First-principles data

MgGa2GeN4 (Pmn21, No. 31), neutral N vacancy defect, under nitrogen-rich conditions | r2SCAN | E_form: 3.83 eV
Ag2MgGeO4 (Pc), neutral O vacancy, O-rich | r2SCAN | E_form: 3.14 eV
sulvanite-type Cu3TaS4, neutral Cu vacancy defect, under copper-rich conditions | r2SCAN | E_form: 1.08 eV
alpha-AgSbS2 (C2/c, No. 15), neutral Sb vacancy defect, under antimony-rich conditions | r²SCAN+rVV10 | E_form: 2.33 eV
Cu2HgSnTe4 (I-4, No. 82), neutral Hg vacancy defect, under mercury-rich conditions | r²SCAN+rVV10 | E_form: 0.71 eV
La2HfSe5 (Pnma, No. 62), neutral Se vacancy defect, under selenium-rich conditions | r²SCAN+rVV10 | E_form: 3.16 eV
BaYAgSe3 (Cmcm), neutral Ag vacancy, Ag-rich | r²SCAN+rVV10 | E_form: 0.86 eV
Ho2HgO4 (C2/m), neutral O vacancy, O-rich | r2SCAN | E_form: 2.53 eV
CaPd3Ga2 (P6/mmm), neutral Ga vacancy, Ga-rich | r2SCAN | E_form: 1.98 eV
clinopyroxene MgGeO3 (C2/c), neutral O vacancy, O-rich | HSE06 | E_form: 3.56 eV
ZrPdGe (Pnma, No. 62), neutral Pd vacancy defect, under palladium-rich conditions | r2SCAN | E_form: 2.14 eV
Sc2ZrN3 (P-3m1, No. 164), neutral N vacancy defect, under nitrogen-rich conditions | r2SCAN | E_form: 4.20 eV
CaCu2V2O8 (P21/c, No. 14), neutral O vacancy defect, under oxygen-rich conditions | r²SCAN+U | E_form: 2.60 eV
TlYTe2 (R-3m, No. 166), neutral Te vacancy defect, under tellurium-rich conditions | r²SCAN+rVV10 | E_form: 3.85 eV
La5N4 (Immm, No. 71), neutral N vacancy defect, under nitrogen-rich conditions | r2SCAN | E_form: 3.27 eV
Ba2PtAu (Amm2), neutral Au vacancy, Au-rich | r2SCAN | E_form: 1.47 eV
Sr2LaSbO6 (P21/c), neutral O vacancy, O-rich | HSE06 | E_form: 4.46 eV
Hf2Ta2NbC5 (R3m), neutral C vacancy, C-rich | r2SCAN | E_form: 0.23 eV
Cs2TaNiTe4 (C2/c, No. 15), neutral Ta vacancy defect, under tantalum-rich conditions | r²SCAN+rVV10 | E_form: 2.22 eV
Ag3AuTe2 (I4132, No. 214), neutral Ag vacancy defect, under silver-rich conditions | r²SCAN+rVV10 | E_form: 0.31 eV
ilmenite-type CuVO3 (R-3, No. 148), neutral O vacancy defect, under oxygen-rich conditions | r2SCAN | E_form: 3.87 eV
spinel CoRh2O4, neutral O vacancy defect, under oxygen-rich conditions | r2SCAN | E_form: 3.36 eV
Sc4MgRh (F-43m, No. 216), neutral Sc vacancy defect, under scandium-rich conditions | r2SCAN | E_form: 1.80 eV
CdI2-type ZrTe2, neutral Zr vacancy defect, under zirconium-rich conditions | r2SCAN | E_form: 4.93 eV
TlLa5Se8 (I-4, No. 82), neutral La vacancy defect, under lanthanum-rich conditions | r²SCAN+rVV10 | E_form: 7.21 eV
Ag2BeSiTe4 (I-4), neutral Ag vacancy, Ag-rich | r2SCAN | E_form: 0.47 eV
SrTi2Nb2O6 (P4/mmm, No. 123), neutral O vacancy defect, under oxygen-rich conditions | r²SCAN+U | E_form: 5.72 eV
Al7C3N3 (P63mc, No. 186), neutral Al vacancy defect, under aluminum-rich conditions | r2SCAN | E_form: 0.53 eV
CuCrSbO6 (P42nm), neutral O vacancy, O-rich | r²SCAN+U | E_form: 1.64 eV
Ag2InAlSe4 (I-4), neutral Ag vacancy, Ag-rich | r2SCAN | E_form: 0.86 eV
Sc2GeTe4 (R-3m, No. 166), neutral Te vacancy defect, under tellurium-rich conditions | r2SCAN | E_form: 2.42 eV
PbGeS2 (P21/c, No. 14), neutral S vacancy defect, under sulfur-rich conditions | r2SCAN | E_form: 2.16 eV